D023 MgAg3(100) surface, 8.1 Å thick by PBEsol → work function 4.1 eV
Ni3 Sb1(100) surface (No. 139), 5.5 Å thick by HISS (remark: doubtful: it includes the strain energy of another functional's geometry) → surface formation energy 1.8 J/m^2
Al2 H2 Sr1(11-20) surface (No. 164), 9.0 Å thick by HSE06 → DOS within ~0.2 eV of E_F 0.334 states/eV per atom
Ga2Al3As3Sb2 (Imm2), (100) surface, 6.2 Å film by r2SCAN → surface formation energy 0.7 J/m^2